Simulation summary

Formula	Symmetry	Case	Functional	Remark	γ_surf [J m⁻²]
(100)-oriented Zr4TiIn3 surface	I4/mmm	10.8 Å thick film	PET-OMAD-S (machine-learned potential)	-	1.49
(100)-oriented YTaAl surface	P4/nmm	4.1 Å thick film	DFT-HSE06	doubtful: it includes the strain energy of another functional's geometry	1.63
(10-11)-oriented LaMn6Sn4Ge2 surface	P6/mmm	8.1 Å thick film	DFT-r2SCAN	doubtful	0.90
(110)-oriented HfFe2Ge surface	Fm-3m	8.4 Å thick film	DFT-r2SCAN	doubtful	1.90
(100)-oriented RbKSb2S4 surface	C2	15.2 Å thick film	DFT-PBEsol	-	0.21
(110)-oriented Fe2CoPtB2 surface	Fmm2	7.4 Å thick film	DFT-PBEsol	-	2.41
(010)-oriented Li2CaI4 surface	C2/m	11.4 Å thick film	DFT-PBEsol	-	0.23
Ca3Pt2In3	P-62m	(10-10) surface, 6.4 Å film	DFT-PBEsol	-	0.96
(0001)-oriented Pd3Se2 surface	R32	5.2 Å thick film	DFT-PBEsol	-	1.15
(11-20)-oriented PdAu2 surface	R-3m	7.1 Å thick film	DFT (LDA)	doubtful: it includes the strain energy of another functional's geometry	1.94
(001)-oriented Rb2MoO2S2 surface	C2/c	8.4 Å thick film	DFT (LDA)	doubtful: it includes the strain energy of another functional's geometry	0.20
(100)-oriented Nb8Co surface	I4/mmm	9.6 Å thick film	DFT-PBEsol	-	2.81
(11-20)-oriented In3GaP2Sb2 surface	R3m	6.5 Å thick film	DFT-PBEsol	-	0.56
(10-10)-oriented MgLaPd2Ge2 surface	P-3m1	7.5 Å thick film	DFT-PBEsol	-	1.54
(110)-oriented MnPdGa2 surface	P4/mmm	7.9 Å thick film	HSE12s	doubtful: it includes the strain energy of another functional's geometry	0.78
(110)-oriented Pd7SnP2 surface	Fmmm	4.0 Å thick film	HISS	doubtful: it includes the strain energy of another functional's geometry	1.11
(11-20)-oriented GdCuO2 surface	R-3m	3.6 Å thick film	DFT-PBEsol	-	0.79
(11-20)-oriented CaHgBr2 surface	R-3m	8.3 Å thick film	r²SCAN+SOC	doubtful: it includes the strain energy of another functional's geometry	0.19
(010)-oriented Ti3AuAl2 surface	Cmmm	17.6 Å thick film	MS-PBEl	doubtful: it includes the strain energy of another functional's geometry	1.85
(11-20)-oriented PtAu3 surface	R-3m	7.1 Å thick film	PET-OMat-S (machine-learned potential)	-	1.13
(010)-oriented Zr6FeCo5 surface	Cmmm	13.3 Å thick film	EAM (force field)	-	2.01
(001)-oriented Ir8Al surface	I4/mmm	7.7 Å thick film	DFT (LDA)	doubtful: it includes the strain energy of another functional's geometry	3.68
(10-11)-oriented NiCu surface	R-3m	4.3 Å thick film	DFT-HSE06	doubtful: it includes the strain energy of another functional's geometry	1.45
(100)-oriented Nb3Al8 surface	C2/m	9.2 Å thick film	PET-OMAD-S (machine-learned potential)	-	2.07